TlRuCrO6 (P-31m); TM; density of electronic states g(E) within roughly 0.4 eV on either side of the Fermi level 0.650 states/eV per atom; spin polarisation near the Fermi level 31.26 %; maximum spin magnetic moment on a single atom 1.806 μ_B
Sr3NiO4 (Pm-3m); HSE (remark: not the ground state); hole eff. mass (directional harmonic avg.) 0.954 m_0; maximum spin magnetic moment on a single atom 1.785 μ_B
Co2Pt2PdNi (P4mm), -0.75% biaxial strain parallel to (001); MACE-MPA-0 (machine-learned potential); strain energy 1.088 meV/atom; avg. in-plane stress (+ = tension) -1.758 GPa
NbMo3S8 (Imm2); optB88-vdW; calculated VBM–CBM gap 0.0 eV
Ti4Nb4Mo4CoCu3 (P-43m); MACE-MPA-0 (machine-learned potential); formation energy per atom -0.1 eV atom⁻¹
SnMo2Se4Te2 (Cm); HSE (remark: doubtful: it includes the strain energy of another functional's geometry); formation energy per atom -0.3 eV atom⁻¹
Hf4WN4 (I4/m), under biaxial strain of +3.6% in the (100) plane, other dimensions fixed; OFR2; calculated VBM–CBM gap 0.0 eV
Ba2BiBr (R-3m); rSCAN; cell volume per atom 44 Å³/atom
Sr2AlNbO6 (Fm-3m); HSE; calculated VBM–CBM gap 4.6 eV
ordered PbHgSe0.5Te1.5 (P-4m2); HSEsol; calculated VBM–CBM gap 1.0 eV
Ga2Al4P3Sb3 (P-4m2), P-4m2 order with 22% unlike pairs; PET-MAD-S 1.6 (machine-learned potential); cell volume per atom 25 Å³/atom
Rb3MnH6 (Fm-3m); BLYP; cell volume per atom 18 Å³/atom
Li2SiF6 (P321); GGA-PBEsol (remark: doubtful); hole eff. mass (directional harmonic avg.) 4.620 m_0
Hf3ZrO8 (P-4m2), -3% biaxial strain in the (110) plane, other dimensions held; MACE-MPA-0 (machine-learned potential); strain energy 30.21 meV/atom; avg. in-plane stress (+ = tension) -15.43 GPa
HfPt2Se6 (C2/m); GLLB-SC; hole eff. mass (directional harmonic avg.) 0.573 m_0
Cs2ScI5 (P4/mmm), uniaxial strain ε = -1.5% along [001]; LAK (remark: doubtful); average electron effective mass 2.59 m_0
Au2N2C2SO (Pm); rev-vdW-DF2; B_0 14 GPa
TaCoNi2 (P4/mmm); SevenNet-l3i5 (machine-learned potential); formation energy per atom -0.3 eV atom⁻¹
Ti3Mo5 (Pbam); EAM (force field); B_0 157 GPa
TaAlW2Mo2 (I4/mmm); r²SCAN; density of electronic states g(E) within roughly 0.4 eV on either side of the Fermi level 0.840 states/eV per atom
BaPt3Cu2 (P6/mmm), uniaxial strain ε = -1.2% along [0001]; r2SCAN+SOC; density of electronic states g(E) within roughly 0.2 eV on either side of the Fermi level 0.511 states/eV per atom; strain energy 1.624 meV/atom; uniaxial stress σ (positive in tension) -2.072 GPa
Fe2Mn5Ni3 (C2/m), same cell size and shape as Fe2Pt5Ni3; GGA-PBEsol (remark: doubtful); density of electronic states g(E) within roughly 0.2 eV on either side of the Fermi level 1.437 states/eV per atom; spin polarisation near the Fermi level 0.31 %
Sc2CI2 (R-3m), started as C2/m; HSEsol; calculated direct gap E_g,dir 1.859 eV
ZnGa3 (P4/mmm), [110] axis strained by +1.5%, remaining dimensions unchanged; r²SCAN; average nearest-neighbor distance 2.772 Å; min. Zn–1NN distance 2.772 Å; largest Zn–ligand distance in the first coordination shell 2.867 Å
YSc2SiC (P4/mmm); MACE-MPA-0 (machine-learned potential); C44 61.79 GPa; Poisson's ratio (Voigt–Reuss–Hill average) 0.199; speed of sound (longitudinal, polycrystalline) 7.103 km/s; isotropic aggregate V_S 4.356 km/s; θ_D^el 537.7 K
CsBe2I5 (C2); HSE12+SOC; calculated VBM–CBM gap 5.0 eV
La4CoBiSb (Amm2), -1.5% uniaxial strain along [100]; HSE; calculated VBM–CBM gap 0.0 eV
RaAs2O6 (P-31m); r²SCAN; average electron effective mass 0.41 m_0
ZnIn2Te4, two-dimensional crystal; DFT-LDA (remark: doubtful); workfunction 5.9 eV
Ti3Pd4 (I4/mmm); r²SCAN; calculated VBM–CBM gap 0.0 eV
GaAl4As2Sb3 (I-4m2); r2SCAN+D4 (remark: doubtful); average electron effective mass 0.27 m_0
MgIrLi2 (P4/mmm); HSE03 (remark: doubtful: it includes the strain energy of another functional's geometry); total energy with respect to the I4/mmm structure 22.62 meV/atom